Calculated properties

MnIr2Au [Pmm2] / DFT-PBE (remark: not the ground state) / mass per unit volume: 17.42 g/cm3 / nearest-neighbor distance averaged over all atoms: 2.657 Å / a-axis length: 2.815 Å / b lattice parameter: 3.864 Å / c-axis lattice parameter: 5.577 Å / mean radius of the first coordination shell around the iridium site: 2.840 Å
tetragonal SrC2 [I4/mmm] / DFT-r2SCAN / mass per unit volume: 3.231 g/cm3 / nearest-neighbor distance averaged over all atoms: 1.763 Å / a-axis length: 4.104 Å / c-axis lattice parameter: 6.812 Å / mean bond length between the Sr site and its 10 nearest neighbours: 2.931 Å [experiment: density 3.2 g/cm³ (tetragonal), a = 4.12, c = 6.69 Å (C11)]
NiAs-type PdSb / DFT-PBEsol (remark: doubtful) / mass per unit volume: 9.410 g/cm3 [experiment: density 9.37 g/cm³ (sudburyite, directly measured)]
Li2SO3 [Cc] / DFT (LDA) / mass per unit volume: 2.599 g/cm3 / nearest-neighbor distance averaged over all atoms: 1.660 Å / a-axis length: 5.046 Å / b lattice parameter: 8.737 Å / c-axis lattice parameter: 5.700 Å / angle between the a and c axes of the conventional cell: 107.2 degrees